Compound, Symmetry, Theory, Electron DOS effective mass [m₀], CB effective density of states at room temperature [per cm³], Energy separation to the next conduction band [eV], m_h [m₀], Effective hole mass for density of states calculations [m₀], Effective density of states at the valence band edge at room temperature [per cm³]
KY(SeO3)2, "Pnma, no. 62", r²SCAN, 10, 8.3e+20, 0.00, 2.6, 3.3, 1.5e+20